PBE gives ordered MgIn2.5Ga0.5 [P4/mmm] a bulk elastic modulus of 38 GPa.

r2SCAN gives LaCoC2 [Amm2] a V/N of 13.6 Å3/atom.

r2SCAN+rVV10 predicts that Cs3As2Br3F6 [P321] has a magnetization M of 0.00 Bohr magnetons per atom.

r2SCAN gives MoReRuB [Amm2] a G-modulus of 90 GPa and a Young's modulus E of 248 GPa.

DD-RSH-CAM with spin-orbit coupling predicts that La3SbTe3 [R3c] has a computed bandgap energy of 0.77 eV.

PBE gives NiRh [I41/amd] a crystal density of 10.72 g/cm³, an energy relative to the most stable decomposition products of 18 meV atom⁻¹, a cohesive energy of 5.22 eV/atom and a DOS at the Fermi level of 1.70 per eV per atom.

r2SCAN+rVV10 predicts that Cu2ZnO4 [Fd-3m] has a V/N of 10.0 Å3/atom.

r2SCAN gives Ti4C3S [P63/mmc] a V/N of 11.3 Å3/atom.

HSE06 gives RbUO3 [Pm-3m] a computed smallest direct band-gap energy Eg,dir of 3.76 eV.

r2SCAN+rVV10 gives Ba2PbCl6 [P-62m] a V/N of 27.3 Å3/atom.

r2SCAN gives Mg2Mn3Si5P10 [P1] (remark: the magnetic order is undecided) a maximum atomic magnetic moment μ_max of 3.99 μ_B, a magnetization of 0.14 T and a magnetic energy difference ΔE = E_other − EFM (lowest-energy other order) of -159 meV per magnetic atom.

DD-r2SCANH with spin-orbit coupling gives Tl2Mg(CO3)2 [R-3m] a DD-r2SCANH minimum direct gap minus fundamental gap of 0.10 eV.

r2SCAN+rVV10 gives Pb2LuNbO6 [R3] a crystal density of 9.14 g/cm³, an energy relative to the most stable decomposition products of 26 meV atom⁻¹ and a cohesive energy of 6.04 eV/atom.

r2SCAN predicts that Tm2O2Se [P-3m1] has a crystal density of 9.10 g/cm³ and an energy relative to the most stable decomposition products of -80 meV atom⁻¹.

PBE predicts that Mn2O7 [Cmm2] (spin polarization neglected) has an enthalpy of formation of -1.09 eV/atom.

r2SCAN gives CaAl2Si2O8 [P21] an enthalpy of formation of -3.19 eV/atom. In the lab, CaAl2Si2O8 (P-1) shows a formation enthalpy of -4222.5 kJ/mol, or -3.3664 eV/atom (298 K).